[DD-RSH-CAM with spin-orbit coupling] stibnite (Sb2S3): computed E_g^dir − E_g (DD-RSH-CAM) = 0.08 eV
[DD-RSH-CAM with spin-orbit coupling] tetragonal ordered MgTe0.25Se0.75 (I-42m): computed E_g^dir − E_g (DD-RSH-CAM) = 0.00 eV
[DD-RSH-CAM with spin-orbit coupling] Li2ZrN2 (P-3m1): computed E_g^dir − E_g (DD-RSH-CAM) = 0.77 eV
[DD-RSH-CAM with spin-orbit coupling] BaSrPI (R-3m): computed E_g^dir − E_g (DD-RSH-CAM) = 0.02 eV
[DD-RSH-CAM with spin-orbit coupling] orthorhombic K2AgBi intermetallic (Cmcm): computed E_g^dir − E_g (DD-RSH-CAM) = 0.11 eV
[DD-RSH-CAM with spin-orbit coupling] hexagonal thallium chloride TlCl3 (P63/m): computed E_g^dir − E_g (DD-RSH-CAM) = 0.07 eV